Calculated properties

Within r2SCAN+rVV10, the reaction CHO2* → CHO* + O* at a full inhibitor layer of HCOOH (bound by HCOOH → CHO2* + ½ H2; 5.6 per nm²) on pristine TiN(100) (lateral cell area: 1.78 nm²) is found to have a net Bader charge of the reacting Ti atom at the TS of 1.90 e, a net Bader charge of the reacting C atom at the TS of 0.72 e and a net Bader charge of the reacting O atom at the TS of -0.90 e.
The etch step CF3I(g) → CF3 (on 1 O and 1 Ti) + I (on 1 Ti) (CF3I breaking its C-I bond) on bare rutile TiO2(110) (1.15 nm² cell) was studied in r2SCAN+rVV10 (remark: sensitive to the slab's thickness), where its Bader charge of the reacting Ti at the TS equals 2.31 e, its Bader charge of the reacting O at the TS equals -1.06 e, its Bader charge of the reacting C at the TS equals 2.31 e and its Bader charge of the reacting I at the TS equals -0.33 e.